* Au2HgSnS3Te [Cm]: r2SCAN E_f -0.2 eV atom⁻¹
* Hf1 Pd1 Zr2 [P4/mmm, tetragonal]: HISS density of states N(E) averaged over approximately E_F ± 0.2 eV 0.839 states/eV per atom
* Ag1 F6 K1 Pb1 [P312, trigonal]: PBEsol (remark: doubtful) ε(0) 6
* Au1 Rh1 Zn1 Zr1 [I-4m2, tetragonal]: HSEsol average electron speed at the Fermi level 3.045 10⁵ m/s
* Zn2SiO4-V [Imma]: PBEsol (remark: without LO-TO splitting) ω_max(Γ) 890 cm-1
* Ga1 S6 Sb2 Sc1 [Pm, monoclinic]: r2SCAN (remark: doubtful: it relaxed to a cell whose proportions differ from the given one's by over 8%) ε(0) 18
* Co1 Ni1 Zn1 Zr1 [F-43m, cubic]: PET-OMat-S (machine-learned potential) B_0 142 GPa
* C3 Ge4 Sn1 [P3m1, trigonal]: LAK theoretical band gap E_g 0.0 eV
* Mg2CdZn3S6 [P3m1]: MACE-MPA-0 (machine-learned potential) V/N 18 Å3/atom
* Ca1 Cs2 I4 [I4/mmm, tetragonal]: r2SCAN theoretical band gap E_g 4.2 eV
* Ge3 Nb4 Si1 Zr4 [I4mm, tetragonal]: r2SCAN E_f -0.8 eV atom⁻¹
* MgSnF6 [Fm-3m]: PBEsol+D3(BJ)-ATM theoretical direct gap E_g,dir 5.063 eV